Crystal, Case, Method, Remark, net Bader charge of the reacting O atom at the TS [e], net Bader charge of the reacting Cl atom at the TS [e]
"methylated amorphous SiO2 (a model of SiOCH), with 2.8 Si-CH3 and 1.4 OH per nm²", "reaction O-[C3H9Si]* + Si2Cl6 → O-Si(SiCl3)Cl2* + [C3H9Si]Cl at a full inhibitor layer of (dimethylamino)trimethylsilane (bound by SiMe3(NMe2) + H* → SiC3H9* + C2H7N; 0.7 per nm²), 1.45 nm² cell", r2SCAN+rVV10, an unconfirmed saddle; one patch of a glass that a learned potential made; the slab may have a lower form, -1.69, -0.72